Computed values

At the DFT (r2SCAN) level, C₅₁S(0001) surface (R3) (remark: may be polar) shows an E_surf of 3.72 J/m².